Calculated properties

We ran r²SCAN+D4 on Ga2HfSe4 (P-3m1) (temperature: 300) and found that its largest principal value of the lattice thermal conductivity tensor at 300 K from r²SCAN with van der Waals interactions is 13.8 W/(m K), its minimum principal component of κ_ph(300 K) from the BTE at the r²SCAN level is 0.65 W/(m K), its κ_L,max/κ_L,min (r2SCAN+vdW, 300 K) is 21.2, its average LTC at 300 K excluding isotope scattering, from r2SCAN Boltzmann transport calculations is 9.67 W/(m K), its mode-averaged phonon linewidth normalized by frequency at 300 K in r2SCAN with van der Waals corrections is 1.7 % and its wave-like tunneling fraction of the lattice thermal conductivity at 300 K from the Boltzmann transport equation with r2SCAN is 1 %.

When orthorhombic NbO(PO4) (Imm2, orthorhombic) is calculated with an independent-particle absorption spectrum (r²SCAN, shifted to G0W0's gap), the Abbe value is 38.2, the variation of the optical absorption onset with polarisation is 0.27 eV, the photovoltaic efficiency limit for an absorber thickness of 500 nm is 0.0 %, the abs. coeff. (315 nm) is 0.00 per μm, the double refraction for 315 nm light is 0.135 and the refractive index at 315 nm is 2.04.

We ran isotropic Eliashberg theory in PBEsol on YThH6 (Pm-3) and found that its superconducting critical temperature T_c from the isotropic Eliashberg equations is 0.0 K.

We ran r²SCAN+rVV10 on hexagonal NaVSb2 (P-6m2, hexagonal) and found that its calculated energy band gap is 0.00 eV.

When tetragonal LaTaF8 (P-42m, tetragonal) is calculated with r2SCAN meta-GGA, the signed distance to the hull of all other phases (positive above) is 12 meV atom⁻¹.

When tetragonal LaPd2B2C (I4/mmm, tetragonal) is calculated with linear response in PBEsol, the λ_e-ph is 0.46.

When orthorhombic Ca3TlAs3 (Pnma, orthorhombic) is calculated with r2SCAN meta-GGA, the D_calc is 4.95 g/cm3, the signed distance to the hull of all other phases (positive above) is 51 meV atom⁻¹ and the cohesive energy per atom is 3.47 eV per atom.

When PdGaO2 (R-3m) is calculated with PBE, from the Fermi surface, the mean free-carrier plasma frequency ω_pl is 3.65 eV.

When tetragonal BiF4 (I4/mmm, tetragonal) is calculated with r²SCAN+rVV10, the photon-energy span of the optically clear window above the lowest-lying plasmon mode is 1.43 eV, the hyperbolic bandwidth is 1.69 eV, the chroma is 46, the L* is 40, the a* value is 43 and the CIE b* is 17.

When orthorhombic Li10AuN3 (Pmmm, orthorhombic) is calculated with r²SCAN+rVV10, the ΔH_f is -0.42 eV per atom.

When monoclinic AgInSn2S4 (C2/m, monoclinic) is calculated with r2SCAN meta-GGA, the optical dielectric constant is 11.05.

We ran r²SCAN+rVV10 on cubic ScPdAs (F-43m, cubic) and found that its ε_s is 19.4.

When Ca5MgTi6O18 (P3) is calculated with DD-r²SCANH, the calculated energy band gap is 5.13 eV.

We ran DFT (PBEsol) on rhombohedral Ba3Ag2Ge2Te (R-3m, rhombohedral) and found that its magnetic moment is 0.00 Bohr magnetons per atom.

When hexagonal Zr5Sn3B (P6_3/mcm, hexagonal) is calculated with r2SCAN meta-GGA, the magnetic moment is 0.00 Bohr magnetons per atom.

When AcBiSe (I4/mmm) is calculated with r2SCAN meta-GGA, the solar absorption efficiency of a flat surface is 46 %, the light transmittance τ_v of a layer of thickness 200 nm under daylight illumination is 4 % and the E_p,mid/E_p,max of the three principal plasma energies is 1.

We ran HSE06+D3 on ICl (P21/c) and found that its magnetic moment is 0.00 Bohr magnetons per atom.

When monoclinic LiVMo3O12 (Pm, monoclinic) is calculated with r²SCAN+rVV10, the magnetic moment is 0.00 Bohr magnetons per atom.

When rhombohedral Ca4P2I (R-3m, rhombohedral) is calculated with r2SCAN meta-GGA, the magnetic moment is 0.00 Bohr magnetons per atom.

When ScNbB4 (P6/mmm) is calculated with DFT (PBEsol), the magnetic moment is 0.00 Bohr magnetons per atom.

We ran r²SCAN+rVV10, averaged at 300 K on monoclinic SrCd2SbAs (P2_1/m, monoclinic) and found that its average effective mass of holes is 0.21 m₀.

We ran r2SCAN meta-GGA on tetragonal Li6TlSi (P4/mmm, tetragonal) and found that its ΔH_f is -0.24 eV per atom.

When CsAuO (I4/mmm) is calculated with G0W0@r²SCAN (with r²SCAN's spin-orbit coupling added), the calculated E_g^dir (G0W0+SOC) is 2.98 eV and the calculated G₀W₀+SOC gap difference E_g(direct) − E_g(fundamental) is 0.01 eV.

We ran r2SCAN meta-GGA on rhombohedral La2Rh3Zn (R-3m, rhombohedral) and found that its magnetic moment is 0.00 Bohr magnetons per atom.